Computed values

| Formula | Space group | Case | lab value | Method | Theoretical E$_{g}$ [eV] |
|---|---|---|---|---|---|
| sodium zinc tin sulfide (Na$_{2}$ZnSn$_{2}$S$_{6}$) | Fdd2 | r2SCAN+rVV10 optimized structure | band gap 2.71 eV (orthorhombic) | HISS | 3.32 |